Calculated properties

Within DFT-r2SCAN, NaSc2PaO6 (space group R3) is found to have a conduction-band effective mass parallel to the ab plane of 37 m_0 and an electron mass parallel to the c-axis of 30 m_0.
Within r²SCAN+rVV10, triclinic C2H6TeSBr4 (space group P-1) is found to have a me* at 25° from [1−10] of 0.31 m_0, an effective electron mass at 14° to the c direction of 1.0 m_0 and a me* at 14° from [110] of 4.0 m_0.